Calculated properties

Task: estimate the ωB97M-V/C-PCM//B3LYP-D4 result for the Si-N hydrolysis reaction, assisted by H2PO4⁻, in aqueous etching of silicon nitride (modeled as a Si(OH)3-N(SiH3)2 cluster) (extra explicit waters: 3, etchant: 1 M, mechanism: associative) (remark: this method missed its lab check).
Answer: Gibbs free energy of the reactant complex relative to the separated reactants at 25 °C -3.6 kJ mol⁻¹, Gibbs free energy of the first transition state (Si-O bond formation) relative to the separated reactants at 25 °C 81.7 kJ mol⁻¹, Gibbs free energy of the intermediate (adduct) relative to the separated reactants at 25 °C 75.8 kJ mol⁻¹ and Gibbs free energy of the product complex relative to the separated reactants at 25 °C -23.6 kJ mol⁻¹

Q: What does r²SCAN-D4/SMD//B3LYP-D4 give for the Cl⁻-induced scission of the Al–O bond of Al(OH)2(H2O)-OSi(OH)3 (a model cluster for Al silicate) in water (explicit solvation by 3 further H2O, 1 mol dm⁻³ etchant, mechanism in which the metal first coordinates the new ligand) (remark: this method missed its lab check; includes the metal's uptake of water; the metal may hold too few waters; forms with a further bridge, which can be much lower, were left out)?
A: The Gibbs free energy of the reactant complex relative to the separated reactants at 25 °C is -33.4 kJ mol⁻¹, the activation free energy ΔG‡ from the isolated reactants to TS1 at 25 °C (H transfer with formation of the Al-Cl bond) is 14.5 kJ mol⁻¹, the Gibbs free energy of the intermediate (bond intact, new non-water ligand on the metal) relative to the separated reactants at 25 °C is 8.8 kJ mol⁻¹, the Gibbs energy of the Al–O cleavage transition state (TS2) at 25 °C measured from the reactants at infinite separation is 25.9 kJ mol⁻¹ and the Gibbs free energy of the product complex relative to the separated reactants at 25 °C is 0.2 kJ mol⁻¹.

Task: estimate the r²SCAN-D4/SMD//B3LYP-D4 result for aqueous Si–F bond cleavage in Si(OH)3-F by H2O with the assistance of HF (extra explicit waters: 3, etchant: 1 M, mechanism: associative) (remark: this method missed its lab check).
Answer: Gibbs free energy of the reactant complex relative to the separated reactants at 25 °C 10.5 kJ mol⁻¹, Gibbs free energy of the first transition state (Si-O bond formation and 3 H transfers) relative to the separated reactants at 25 °C 44.8 kJ mol⁻¹, Gibbs free energy of the intermediate (adduct) relative to the separated reactants at 25 °C 40.9 kJ mol⁻¹, free-energy change from the separated reactants to the second transition state (Si–F bond scission accompanied by hydrogen transfer) at 25 °C 66.7 kJ mol⁻¹ and Gibbs free energy of the product complex relative to the separated reactants at 25 °C 31.3 kJ mol⁻¹

Q: What does ωB97M-V/SMD//B3LYP-D4 give for Ge-O bond breaking by H3PO4(aq) in GeO2 modeled as a Ge(OH)F2-OGe(OH)3 cluster (extra explicit waters: 3, etchant: 1 M, mechanism: associative) (remark: this method missed its lab check)?
A: The Gibbs free energy of the reactant complex relative to the separated reactants at 25 °C is 7.7 kJ mol⁻¹, the Gibbs free energy of the first transition state (Ge-O bond formation) relative to the separated reactants at 25 °C is 13.3 kJ mol⁻¹, the G(first intermediate, adduct) − G(separated reactants) at 25 °C is -13.0 kJ mol⁻¹, the ΔG_TS2 relative to the free reactants (Ge-O bond forming, T = 25 °C) is 3.3 kJ mol⁻¹, the G(INT2, adduct) − G(separated reactants) at 25 °C is -11.6 kJ mol⁻¹ and the Gibbs free energy change at 25 °C from the isolated reactants to the third transition state (transfer of hydrogen) is 3.3 kJ mol⁻¹.